CsCl-type VRu, external pressure of 16 GPa
functional: BLYP
theoretical E_gap: 0.0 eV
observed: VRu (CsCl type, Pm-3m) at ambient pressure: band gap = 0 eV (a metal, no gap)

NaCaCoH6 (space group F-43m), cell parameters taken from NaSrCoH6
functional: vdW-DF-C09
electron band mass: 0.69 m₀

SnGeO4 (space group I41/amd)
functional: PET-OMat-S+D3(BJ) (machine-learned potential)
mean atomic volume: 12 A^3/atom

half-Heusler ErNiBi
functional: PBEsol+U
net magnetic moment μ: 1.0 Bohr magnetons per atom

CrPt12Zn3 (space group P4/mmm)
functional: PBEsol
softest optical mode frequency at q = 0 (negative if unstable): 44.43 cm-1

CaSc2TiP4 (space group P2/m)
functional: PBEsol
theoretical E_gap: 0.0 eV

In2GaAlN4 (space group Imm2), +2% biaxial strain in the (001) plane
functional: SevenNet-l3i5 (machine-learned potential)
mean atomic volume: 14 A^3/atom

2H-TaSe2 (space group P63/mmc), -2% uniaxial strain along [11-20]
functional: OFR2
DOS near E_F (about ±0.2 eV): 0.806 states/eV per atom

LaAg4Al3 (space group R-3m), cell parameters taken from LaPd4Al3
functional: OFR2
DOS near E_F (about ±0.2 eV): 0.391 states/eV per atom

Ag2FeCuP2O8 (space group P-4), cell parameters taken from Ag2FeCuAs2O8
functional: PET-OMat-S (machine-learned potential)
remark: doubtful: it relaxed to a cell whose proportions differ from the given one's by over 8%
elastic modulus C44: 22.19 GPa
Poisson's ratio (Voigt–Reuss–Hill average): 0.285
speed of sound (longitudinal, polycrystalline): 4.009 km s⁻¹
aggregate shear-wave velocity V_S: 2.199 km s⁻¹
Debye characteristic temperature from elastic data: 294.8 K

TiVSi (space group P4/nmm)
functional: HSE06
remark: doubtful: the cell is unstable against strain in DFT
elastic modulus C11: 185.2 GPa
elastic modulus C12: 228.1 GPa
elastic modulus C13: 93.90 GPa
elastic modulus C33: 389.9 GPa
elastic modulus C44: 110.0 GPa

CdSnZn2O4 (space group P2/m)
functional: MACE-MPA-0 (machine-learned potential)
G_Hill: 27.82 GPa
polycrystalline Young's modulus (Hill): 76.88 GPa
Poisson's ratio (Voigt–Reuss–Hill average): 0.382
speed of sound (longitudinal, polycrystalline): 4.549 km s⁻¹
aggregate shear-wave velocity V_S: 1.990 km s⁻¹
Debye characteristic temperature from elastic data: 287.6 K

Pb7Se3Te4 (space group R-3m), R-3m order with 14% unlike pairs
functional: GFN1-xTB (tight binding)
mean atomic volume: 28 A^3/atom

Ga2Al2N3Sb (space group R3m)
functional: r2SCAN
mean atomic volume: 15 A^3/atom

Mg3SnSe2Te2 (space group P4/mmm)
functional: r2SCAN
ρ: 4.942 g/cc
mean distance to the closest neighbouring atom: 2.835 Å
lattice parameter a: 4.204 Å
unit cell dimension c: 11.50 Å
average distance from the Mg site to its 6 nearest neighbors: 2.928 Å

Co2PtNi (space group Pmmm)
functional: PET-OMat-S (machine-learned potential)
softest optical mode frequency at q = 0 (negative if unstable): 112.9 cm-1